Task: estimate the r²SCAN+rVV10 result for Hf(OiPr)4 adsorbed on bare Mo(110) (coverage 0.65 per nm², intact).
Answer: minimum Hf-Mo distance between adsorbate Hf and surface Mo 2.83 angstrom, minimum O-Mo distance between adsorbate O and surface Mo 2.10 angstrom, largest Hf-O bond length change, adsorbed minus free molecule 0.231 angstrom, largest C-O bond length change, adsorbed minus free molecule 0.035 angstrom and largest C-H bond length change, adsorbed minus free molecule 0.023 angstrom

Q: What does rev-vdW-DF2 give for the HfI4/β-Mo2N(001) adsorption system, bare surface (molecular adsorption, coverage 0.69 nm⁻²) (remark: the surface is metastable, as it has a lower form)?
A: The minimum Hf-Mo distance between adsorbate Hf and surface Mo is 2.91 angstrom.